Calculations on rhombohedral ordered In0.8Al0.2N (R3m) with MACE-MPA-0 (machine-learned potential) yield a shear modulus (Hill average) of 51.74 GPa, a Young's modulus (Hill average) of 136.3 GPa, an elastic constant C11 of 202.1 GPa, an elastic constant C12 of 84.62 GPa, an elastic constant C13 of 75.36 GPa and an elastic constant C33 of 250.4 GPa.
With r²SCAN, we obtain for trigonal IrSnNaH6 (P3m1) (remark: without LO-TO splitting) a top optical phonon of 2078 cm-1.